DFT results

Q: What does HISS give for the O self-interstitial (O_i) in hexagonal La2O3 (No. 164) (total magnetic moment 0 μB for q = 0 and 1 μB for q = -1, metastable configuration at q = 0) (remark: a lower electronic state was found; one charge is never the lowest (negative U); one vibration describes it poorly; from an extrapolated curve; such values missed their lab check)?
A: The dimensionless Huang–Rhys coupling constant S for the defect relaxing in charge state -1 from its charge 0 geometry is 220.

Task: estimate the HSE06 result for O on the N site (ON) in sinoite (Si2N2O) (spin-polarized, total moment 0 μB at charge state +1 and 1 μB at charge state 0) (remark: one charge is never the lowest (negative U); one vibration describes it poorly; from an extrapolated curve; such values missed their lab check).
Answer: dimensionless Huang–Rhys coupling constant S for the defect relaxing in charge state 0 from its charge +1 geometry 70

Q: What does HISS give for the Mg-H pair (Mg_Al–H_i) in wurtzite AlN (total magnetic moment 0 μB for q = 0 and 1 μB for q = -1, metastable configuration at q = -1) (remark: one charge is never the lowest (negative U); one vibration describes it poorly; such values missed their lab check)?
A: The dimensionless Huang–Rhys coupling constant S for the defect relaxing in charge state 0 from its charge -1 geometry is 21, the effective harmonic phonon energy of the q = 0 potential energy curve in the 0/-1 configuration coordinate diagram is 208 meV, the effective harmonic phonon energy of the q = -1 potential energy curve in the 0/-1 configuration coordinate diagram is 77 meV and the PL band width W(0 K) for hole capture by the -1 state is 1.02 eV.

Task: estimate the HISS result for the F-vacancy pair (FO–VO) in alpha-quartz SiO2 (total magnetic moment 0 μB for q = +3 and 1 μB for q = +2, metastable configuration at q = +2) (remark: one charge is never the lowest (negative U); the pair isn't bound at some charges; an unsure charge correction; one vibration describes it poorly; such values missed their lab check).
Answer: dimensionless Huang–Rhys coupling constant S for the defect relaxing in charge state +3 from its charge +2 geometry 65, effective harmonic phonon energy of the q = +3 potential energy curve in the +3/+2 configuration coordinate diagram 33 meV, effective harmonic phonon energy of the q = +2 potential energy curve in the +3/+2 configuration coordinate diagram 20 meV and PL band width W(0 K) for hole capture by the +2 state 0.52 eV